{"formula": "BaMgMo₂O₈", "sg": "P3̄m1", "xc": "r2SCAN meta-GGA", "energy above the hull (EAH) [meV/atom]": 19, "cohesive energy of the solid [eV/atom]": 5.75, "crystallographic density Dx [g/cm³]": 3.96}
{"formula": "Ba₃ThF₁₀", "sg": "Cmcm", "xc": "r2SCAN meta-GGA", "energy above the hull (EAH) [meV/atom]": 0.0, "cohesive energy of the solid [eV/atom]": 5.79, "crystallographic density Dx [g/cm³]": 5.76, "formation energy with SOC [eV/atom]": -4.298}
{"formula": "SrCdGeS₄", "sg": "Ama2", "xc": "r²SCAN+rVV10", "energy above the hull (EAH) [meV/atom]": 0.0, "cohesive energy of the solid [eV/atom]": 3.98, "crystallographic density Dx [g/cm³]": 3.92, "observed": "density 3.908 g/cm³ (orthorhombic, X-ray density)"}
{"formula": "Ca3SbBO3", "sg": "P63/mmc", "xc": "r2SCAN meta-GGA", "energy above the hull (EAH) [meV/atom]": 0.0, "cohesive energy of the solid [eV/atom]": 5.54, "crystallographic density Dx [g/cm³]": 3.43, "formation energy with SOC [eV/atom]": -2.601}